| compound | symmetry | case | theory | remark | result |
|---|---|---|---|---|---|
| triclinic Pb2Na13 | P-1, triclinic | (111) slab | r2SCAN meta-GGA | perhaps lowered by a distortion | surface energy per unit area 0.3 J/m2 |
| monoclinic Sc6SiS5 | C2/m, monoclinic | - | the RPA on the bulk modulus (on r2SCAN's orbitals) | - | RPA bulk modulus 98.5 GPa |